Computed values

optB88-vdW//rev-vdW-DF2 predicts that Ir(cyclo[CH2CH2CHCHCH2CHCHCH])(EtCp)* ⟶ Ir(EtCp)* + cyclo[CH2CH2CHCHCH2CHCHCH]* over iridium(100) (remark: this method puts whole depositions too far uphill; an adsorbate's ring lies on the surface, and has nearly left its metal) has a surface reaction energy ΔE, each adsorbate in its own cell of -1.18 eV.